Calculated properties

[PBEsol] ordered Sn0.25Ge0.75Te (R3m): volume = 28 Å³ per atom